| Crystal | Case | Method | Remark | Result |
|---|---|---|---|---|
| N(CH₃)₂* adlayer on TiSi(210) (Si termination, b < c < a) | lateral cell area: 0.97 nm² | RPBE//rev-vdW-DF2 | not checked against measurements | ΔEf per adsorbate at θ = 1.0 nm⁻² (ref. CH₄(g), NH₃(g), H₂(g)) 2.21 eV; ΔEf per adsorbate at θ = 2.1 nm⁻² (ref. CH₄(g), NH₃(g), H₂(g)) 2.26 eV; ΔEf per adsorbate at θ = 3.1 nm⁻² (ref. CH₄(g), NH₃(g), H₂(g)) 2.26 eV; ΔEf per adsorbate at θ = 4.1 nm⁻² (ref. CH₄(g), NH₃(g), H₂(g)) 2.35 eV; ΔEf per adsorbate at θ = 5.1 nm⁻² (ref. CH₄(g), NH₃(g), H₂(g)) 2.67 eV; ΔEf per adsorbate at θ = 6.2 nm⁻² (ref. CH₄(g), NH₃(g), H₂(g)) 3.25 eV |
| an adlayer of atomic I on Rh(111) | 1.01 nm² cell | optB88-vdW//rev-vdW-DF2 | - | mean energy of formation per adsorbate from I2(g) at 7.0 per nm² -1.82 eV; mean energy of formation per adsorbate from I2(g) at 7.9 per nm² -1.59 eV; mean energy of formation per adsorbate from I2(g) at 8.9 per nm² -1.33 eV |
| Br adlayer on the Al-terminated Al₃Ti(110) surface | lateral cell area: 1.4 nm² | optB88-vdW//rev-vdW-DF2 | not checked against measurements; lies above a mixture of thinner and denser layers in rev-vdW-DF2 | mean energy of formation per adsorbate from Br₂(g) at 5.7 per nm² -1.94 eV |
| adsorbed CH₃CH(CH₂)CH₃ on the Al/Rh-terminated (110) surface of RhAl | lateral cell area: 1.01 nm² | rev-vdW-DF2 | not checked against measurements; the surface itself rearranges; at best metastable in rev-vdW-DF2; a forced packing, past saturation | average formation energy per adsorbate at a coverage of 7.9 nm⁻², relative to gas-phase CH₄ and H₂ 4.86 eV |
| an adlayer of atomic F on Si-terminated CoSi2(111) | 1.12 nm² cell | RPBE//rev-vdW-DF2 | not checked against measurements | mean energy of formation per adsorbate from F₂(g) at 0.9 per nm² -3.55 eV |
| an adlayer of C2H5 on Al/Co-terminated CoAl(110) | 0.91 nm² cell | rev-vdW-DF2 | not checked against measurements | average formation energy per adsorbate at a coverage of 1.1 nm⁻², relative to gas-phase CH₄ and H₂ 0.94 eV; average formation energy per adsorbate at a coverage of 2.2 nm⁻², relative to gas-phase CH₄ and H₂ 0.94 eV; average formation energy per adsorbate at a coverage of 3.3 nm⁻², relative to gas-phase CH₄ and H₂ 0.97 eV; average formation energy per adsorbate at a coverage of 4.4 nm⁻², relative to gas-phase CH₄ and H₂ 0.98 eV; average formation energy per adsorbate at a coverage of 5.5 nm⁻², relative to gas-phase CH₄ and H₂ 1.13 eV; average formation energy per adsorbate at a coverage of 6.6 nm⁻², relative to gas-phase CH₄ and H₂ 1.23 eV |
| Mo/N-terminated β-Mo₂N(001) with an adsorbed layer of (CH₃)₃CN | lateral cell area: 1.08 nm² | RPBE//rev-vdW-DF2 | not checked against measurements; a forced packing, past saturation | ΔEf per adsorbate at θ = 4.6 nm⁻² (ref. CH₄(g), NH₃(g), H₂(g)) 4.93 eV; ΔEf per adsorbate at θ = 5.6 nm⁻² (ref. CH₄(g), NH₃(g), H₂(g)) 5.96 eV |
| Nb adlayer on the Si-terminated NbSi₂(101̄2) surface | lateral cell area: 1.53 nm² | optB88-vdW//rev-vdW-DF2 | not checked against measurements; the surface itself rearranges; at best metastable in rev-vdW-DF2; may be far too high, as forms that rebuild the surface were set aside | ΔEf per adsorbate at 16.9 nm^-2 vs. Nb(s), mean 0.27 eV |
| I adlayer on the Si-terminated TaSi₂(101̄2) surface | lateral cell area: 1.53 nm² | optB88-vdW//rev-vdW-DF2 | not checked against measurements | mean energy of formation per adsorbate from I2(g) at 0.7 per nm² -1.57 eV; mean energy of formation per adsorbate from I2(g) at 2.6 per nm² -1.59 eV; mean energy of formation per adsorbate from I2(g) at 3.9 per nm² -1.56 eV; mean energy of formation per adsorbate from I2(g) at 5.2 per nm² -1.56 eV; mean energy of formation per adsorbate from I2(g) at 6.5 per nm² -1.42 eV |
| an adlayer of CN on Si-terminated ZrSi2(021) (axes c < a < b) | 0.92 nm² cell | rev-vdW-DF2 | not checked against measurements; lies above a mixture of thinner and denser layers in rev-vdW-DF2 | ΔEf per adsorbate at θ = 4.4 nm⁻² (ref. CH₄(g), NH₃(g), H₂(g)) 2.12 eV; ΔEf per adsorbate at θ = 6.6 nm⁻² (ref. CH₄(g), NH₃(g), H₂(g)) 2.30 eV |
| N(CH₃)₂/Mo(321) | lateral cell area: 1.11 nm² | r2SCAN+rVV10//rev-vdW-DF2 | a forced packing, past saturation | ΔEf per adsorbate at θ = 7.2 nm⁻² (ref. CH₄(g), NH₃(g), H₂(g)) 1.62 eV; ΔEf per adsorbate at θ = 8.1 nm⁻² (ref. CH₄(g), NH₃(g), H₂(g)) 2.16 eV |
| adlayer of RuCp on Ru(10-15) | lateral cell area: 1.35 nm² | r2SCAN+rVV10//rev-vdW-DF2 | not checked against measurements; a forced packing, past saturation | average formation energy per adsorbed species at 5.2 per square nanometre, referred to solid ruthenium and the gases CH₄ and H₂ 6.05 eV |
| an adlayer of CH3O on Al-terminated Al3Ta(110) | 1.4 nm² cell | RPBE//rev-vdW-DF2 | not checked against measurements | ΔEf per adsorbate at θ = 0.7 nm⁻² (ref. CH₄(g), H₂O(g), H₂(g)) 0.20 eV; ΔEf per adsorbate at θ = 2.9 nm⁻² (ref. CH₄(g), H₂O(g), H₂(g)) 0.23 eV; ΔEf per adsorbate at θ = 4.3 nm⁻² (ref. CH₄(g), H₂O(g), H₂(g)) 0.30 eV; ΔEf per adsorbate at θ = 5.7 nm⁻² (ref. CH₄(g), H₂O(g), H₂(g)) 0.39 eV; ΔEf per adsorbate at θ = 7.2 nm⁻² (ref. CH₄(g), H₂O(g), H₂(g)) 0.49 eV; ΔEf per adsorbate at θ = 8.6 nm⁻² (ref. CH₄(g), H₂O(g), H₂(g)) 0.65 eV |
| γ-TiAl(110) (Al termination) with a CH₃O adlayer | lateral cell area: 1.37 nm² | RPBE//rev-vdW-DF2 | not checked against measurements; at best metastable in rev-vdW-DF2; may be far too high, as forms that rebuild the surface were set aside | ΔEf per adsorbate at θ = 17.5 nm⁻² (ref. CH₄(g), H₂O(g), H₂(g)) 2.65 eV |
| C-covered NiAl(110) surface with Al/Ni termination (atomic C adlayer) | lateral cell area: 0.94 nm² | r2SCAN+rVV10//rev-vdW-DF2 | not checked against measurements; the surface itself rearranges; lies above a mixture of thinner and denser layers in rev-vdW-DF2 | average formation energy per adsorbate at a coverage of 5.3 nm⁻², relative to gas-phase CH₄ and H₂ 2.73 eV |
| Cl adlayer on the Al-terminated RuAl(100) surface | lateral cell area: 1.07 nm² | r2SCAN+rVV10//rev-vdW-DF2 | not checked against measurements | mean energy of formation per adsorbate from Cl₂(g) at 0.9 per nm² -2.89 eV; mean energy of formation per adsorbate from Cl₂(g) at 3.7 per nm² -2.74 eV; mean energy of formation per adsorbate from Cl₂(g) at 5.6 per nm² -2.65 eV; mean energy of formation per adsorbate from Cl₂(g) at 7.4 per nm² -2.58 eV; mean energy of formation per adsorbate from Cl₂(g) at 9.3 per nm² -2.36 eV; mean energy of formation per adsorbate from Cl₂(g) at 10.2 per nm² -2.19 eV |
| C adatom overlayer on Si-terminated TiSi₂(111) (C54 phase) | lateral cell area: 1.36 nm² | RPBE//rev-vdW-DF2 | not checked against measurements; the surface itself rearranges; lies above a mixture of thinner and denser layers in rev-vdW-DF2 | average formation energy per adsorbate at a coverage of 8.8 nm⁻², relative to gas-phase CH₄ and H₂ 2.36 eV; average formation energy per adsorbate at a coverage of 9.5 nm⁻², relative to gas-phase CH₄ and H₂ 2.35 eV |
| an adlayer of SiH on Ni-terminated δ-Ni2Si(100) (axes b < a < c) | 1.05 nm² cell | rev-vdW-DF2 | not checked against measurements; the surface itself rearranges; at best metastable in rev-vdW-DF2 | average formation energy per adsorbate at a coverage of 17.2 nm⁻², relative to gas-phase SiH₄ and H₂ -0.15 eV |
| Cp/Si-terminated Mo₅Si₃(110) | lateral cell area: 1.01 nm² | RPBE//rev-vdW-DF2 | not checked against measurements; at best metastable in rev-vdW-DF2 | average formation energy per adsorbate at a coverage of 6.0 nm⁻², relative to gas-phase CH₄ and H₂ 7.97 eV |
| layer of Cl adatoms on the Si-terminated HfSi(210) surface (b < c < a setting) | lateral cell area: 1.07 nm² | r2SCAN+rVV10//rev-vdW-DF2 | not checked against measurements; the surface itself rearranges | mean energy of formation per adsorbate from Cl₂(g) at 9.4 per nm² -2.16 eV |
| SiF/Pt(111) | lateral cell area: 1.29 nm² | rev-vdW-DF2 | the surface itself rearranges; at best metastable in rev-vdW-DF2; may be far too high, as forms that rebuild the surface were set aside | ΔEf per adsorbate at θ = 9.3 nm⁻² (ref. HF(g), SiH₄(g), H₂(g)) -2.81 eV; ΔEf per adsorbate at θ = 10.1 nm⁻² (ref. HF(g), SiH₄(g), H₂(g)) -2.67 eV |
| F adlayer on the Co(0001) surface | lateral cell area: 0.85 nm² | r2SCAN+rVV10//rev-vdW-DF2 | not checked against measurements | mean energy of formation per adsorbate from F₂(g) at 15.3 per nm² -3.42 eV; mean energy of formation per adsorbate from F₂(g) at 18.8 per nm² -3.32 eV |
| H-covered Ti₅Si₃(0001) surface with Si/Ti termination (atomic H adlayer) | lateral cell area: 1.44 nm² | RPBE//rev-vdW-DF2 | not checked against measurements; lies above a mixture of thinner and denser layers in rev-vdW-DF2; its magnetic state may differ from rev-vdW-DF2's | mean energy of formation per adsorbate from H₂(g) at 8.3 per nm² -0.38 eV; mean energy of formation per adsorbate from H₂(g) at 12.5 per nm² -0.26 eV |
| adlayer of dmap on Ni(111) | 1.32 nm² cell, dmap: 1-dimethylamino-2-propoxide | rev-vdW-DF2 | not checked against measurements; a forced packing, past saturation | coverage-dependent average formation energy per adsorbate, θ = 4.5 nm⁻², relative to CH₄, H₂O, NH₃ and H₂ in the gas phase 4.42 eV |